{"formula": "Ru(0001) (clean surface)", "case": "N atom (bonded to 2 C and Mo) of intact adsorbed Mo(NMe2)4, 0.99 nm⁻² coverage", "xc": "r2SCAN ΔSCF on r2SCAN+rVV10 geometries", "remark": "not checked against measurements; the hole is probably overscreened in this small cell; a charge-transfer final state, so the main line may lie higher", "core-level N 1s binding-energy shift (relative to N bonded to 2 C and Mo in gaseous Mo(NMe2)4, after adding the adsorbate-free surface's work function) [eV]": -0.26, "final-state (screening) part of the N 1s shift (relative to N bonded to 2 C and Mo in gaseous Mo(NMe2)4, after adding the adsorbate-free surface's work function) [eV]": -1.99}